DFT results

Compound	Symmetry	Method	Result
Ba1 Mn2 O3	Immm	r2SCAN+U	band gap pressure coefficient 7.0 meV/GPa; calculated derivative of the band gap with respect to ln V -0.78 eV; calculated hydrostatic deformation potential of the lowest direct gap (dE/d ln V) -0.57 eV; d ln M/d ln V 0.13; inverse volume compressibility 111 GPa
C11H11Br2N2Sb	P21/m	r2SCAN+rVV10	band gap pressure coefficient -33.2 meV/GPa; calculated derivative of the band gap with respect to ln V 0.35 eV; calculated hydrostatic deformation potential of the lowest direct gap (dE/d ln V) -0.14 eV; inverse volume compressibility 10.7 GPa